First-principles data

DFT (PBEsol) run on Sr2Cu3GaSn4 (P-4m2) finished: volume = 22.2 Å³/atom
r2SCAN-L run on Pt6PbAl (P4/mmm) finished: volume = 16.4 Å³/atom
PET-OMat-S+D3(BJ) (machine-learned potential) run on CH3N3O2Se (P-1), at 6 GPa finished: volume = 9.7 Å³/atom
PET-OMAD-S (machine-learned potential) run on KNbS3 (Amm2), -1.2% strain applied along the [001] axis finished: volume = 22.9 Å³/atom
DFT (PBEsol) run on CaPbSn2Te4 (Imma), Imma order with 46% unlike pairs finished: volume = 32.0 Å³/atom
DFT (r2SCAN) run on LiScTe2 (Pnnm) finished: volume = 25.7 Å³/atom
DFT (PBEsol) run on L12 PtCo3, under biaxial strain of -0.8% in the (110) plane finished: volume = 11.6 Å³/atom
r2SCAN+rVV10 run on Co4V2Si3Ge (Amm2) finished: volume = 12.7 Å³/atom
hybrid DFT (HSE06) run on BaCeMn2O6 (P4/mmm) (remark: doubtful: the cell isn't fully relaxed) finished: volume = 11.8 Å³/atom
DFT (r2SCAN) run on Sc2Al3SiGe (P-1), under biaxial strain of +1.5% in the (001) plane finished: volume = 17.7 Å³/atom
DFT (PBEsol) run on Ni7PtSn8 (P-3m1), -0.75% uniaxial strain along [1-100] finished: volume = 17.2 Å³/atom
DFT (r2SCAN) run on BeZnGe2N4 (I-42m) finished: volume = 10.2 Å³/atom